crystal & space group & system & theory & remark & result \\
\hline
AuCuPd4Sn2 & No. 47 & -4.5% biaxial strain in the (001) plane & PBEsol & without LO-TO splitting & top zone-centre optical mode 239 cm-1 \\
HgSe2 & Fm-3m & on the lattice of ZnSe2 & PBEsol & - & near-Fermi-level density of states (DOS, window half-width ≈ 0.2 eV) 0.637 states/eV per atom; ⟨vF⟩ 7.552 10⁵ m/s \\
post-aragonite CaCO3 & Pmmn & - & TASK & - & calculated smallest valence-to-conduction band gap at the same k-point 5.933 eV \\
Ni2SiO4 & Fd-3m & -1.5% uniaxial strain along [111], other dimensions held & HSE06 & - & average nearest-neighbor distance 1.763 Å; minimum distance from Si to its nearest neighbors 1.648 Å; longest Si–X distance (X = first-shell neighbor) 1.650 Å \\
carbon dioxide & No. 136 & at 4 GPa & SOGGA11-X & - & calculated band gap Eg 10.26 eV \\
ordered Sr0.2Ca0.8Ag & No. 123 & - & HSE06 & - & near-Fermi-level density of states (DOS, window half-width ≈ 0.2 eV) 0.608 states/eV per atom \\
AgCo2RhSc4 & No. 166 & - & r2SCAN+rVV10 & doubtful: it includes the strain energy of another functional's geometry & formation enthalpy -0.41 eV atom⁻¹ \\
GaNiPd2 & No. 123 & - & MS-B86bl & - & calculated band gap Eg 0.00 eV \\